{"formula": "Y2MgSe4", "sg": "Fd-3m", "xc": "strained cells' stresses (r2SCAN)", "longitudinal elastic modulus (AMSET input) [GPa]": 85}
{"formula": "wurtzite-stannite copper cadmium germanium sulfide", "sg": "Pmn2₁, No. 31", "xc": "strained cells' stresses (r2SCAN)", "longitudinal elastic modulus (AMSET input) [GPa]": 112}
{"formula": "Cd2ZnS3", "sg": "Cc", "xc": "strained cells' stresses (r2SCAN+rVV10)", "longitudinal elastic modulus (AMSET input) [GPa]": 96}
{"formula": "Ga2SbSe4", "sg": "P4/nnc", "case": "temperature: 900, bands: hse06, carriers: holes, doping: 19", "xc": "strained cells' stresses (r2SCAN+rVV10)", "longitudinal elastic modulus (AMSET input) [GPa]": 56}
{"formula": "ZnSc₂Se₄ spinel", "xc": "strained cells' stresses (r2SCAN+rVV10)", "longitudinal elastic modulus (AMSET input) [GPa]": 110}
{"formula": "Cu2 S2 Se2 Si1 Zn1", "sg": "Pc, No. 7", "case": "temperature: 600, bands: hse06, carriers: holes, doping: 19", "xc": "strained cells' stresses (r2SCAN)", "longitudinal elastic modulus (AMSET input) [GPa]": 123}
{"formula": "Mo1 O6 Rb1 Sb1", "sg": "Ima2, No. 46", "xc": "strained cells' stresses (r2SCAN)", "longitudinal elastic modulus (AMSET input) [GPa]": 165}
{"formula": "kesterite Ag₂ZnGeS₄", "xc": "strained cells' stresses (r2SCAN+rVV10)", "longitudinal elastic modulus (AMSET input) [GPa]": 90}
{"formula": "Ag1 Cd1 Cu1 Si1 Te4", "sg": "I-4, No. 82", "case": "temperature: 600, bands: hse06, carriers: electrons, doping: 19", "xc": "strained cells' stresses (r2SCAN)", "longitudinal elastic modulus (AMSET input) [GPa]": 73}
{"formula": "Al1 Cu1 Hg2 Te4", "sg": "I-4, No. 82", "case": "temperature: 900, bands: hse06, carriers: holes, doping: 19", "xc": "strained cells' stresses (r2SCAN+rVV10)", "longitudinal elastic modulus (AMSET input) [GPa]": 76}
{"formula": "Ag1 In2 P1 Se2", "sg": "I-4m2, No. 119", "xc": "strained cells' stresses (r2SCAN+rVV10)", "longitudinal elastic modulus (AMSET input) [GPa]": 81}
{"formula": "Ag2GeS3", "sg": "Cmc21", "xc": "strained cells' stresses (r2SCAN)", "longitudinal elastic modulus (AMSET input) [GPa]": 76}